Computed values

Calculations on ZrHfSe2Te2 (C2/m, no. 12) with r2SCAN+D3(BJ) yield a shortest bond length from Hf to its first coordination sphere of 2.668 Å and a longest Hf bond length in the first coordination shell of 2.870 Å.